At the GAM level, Co2Ge2NiRu (space group P3m1, #156) (remark: doubtful) shows a formation energy per atom of -0.27 eV/atom.

In the lab, Al3Ta2 (phase not stated) shows a formation enthalpy of -0.196 eV/atom (298 K, Knudsen effusion mass spectrometry). At the PET-MAD-S 1.6 (machine-learned potential) level, Al3Ta2 (space group Cmcm, #63) shows a formation energy per atom of -0.26 eV/atom.

According to r²SCAN, H8Mn3O12P2 (space group P21/c, #14) (remark: not the ground state) has a formation energy per atom of -1.72 eV/atom.

According to BLYP, CaMgTi2O6 (space group Pmn21) (remark: doubtful: it includes the strain energy of another functional's geometry) has a formation energy per atom of -3.20 eV/atom.

According to r²SCAN+D3(BJ), As2O2S (space group P1, #1) (P1 configuration, 56% heteroatomic pairs) has a formation energy per atom of -0.88 eV/atom.

According to r²SCAN+rVV10, Sc2Se (space group P-3m1) has a formation energy per atom of -1.14 eV/atom.

According to LAK, AuC2Hf4Hg (space group P-6m2, #187) has a formation energy per atom of -0.66 eV/atom.

According to GGA-PBEsol, Co2Sn3 (space group P-4c2) has a formation energy per atom of -0.03 eV/atom.

At the GGA-PBEsol level, Ca2Cl3Cs2FH2 (space group Cmme, #67) shows a formation energy per atom of -1.88 eV/atom.

According to LDA, AgCrP2S6 (space group P2/c) (remark: not the ground state; doubtful: it includes the strain energy of another functional's geometry) has a formation energy per atom of -0.43 eV/atom.

At the PET-MAD-S 1.6 (machine-learned potential) level, Ga3SnSr2Zn4 (space group P-4m2, #115) shows a formation energy per atom of -0.42 eV/atom.

At the LDA level, GeIrMnMo (space group F-43m, #216) shows a formation energy per atom of -0.13 eV/atom.